DFT results

We ran MACE-MPA-0 (machine-learned potential) on WRu8 in I4/mmm and found that its G_Hill is 186.3 GPa, its VRH Young's modulus is 470.4 GPa, its single-crystal elastic constant C11 is 604.1 GPa, its single-crystal elastic constant C12 is 149.6 GPa, its single-crystal elastic constant C13 is 239.0 GPa and its single-crystal elastic constant C33 is 506.4 GPa.
We ran PET-OMat-S (machine-learned potential) on RePd7Pt in Imm2 and found that its G_Hill is 73.52 GPa, its VRH Young's modulus is 195.8 GPa, its Hill-averaged Poisson ratio is 0.331, its longitudinal sound velocity vl (polycrystalline) is 4.613 km s⁻¹, its transverse sound velocity vt of the polycrystalline aggregate is 2.317 km s⁻¹ and its Debye characteristic temperature from elastic data is 312.5 K.